optB88-vdW gives Zn2SeTe in Pmn21 an atomic volume of 27.2 Å³/atom.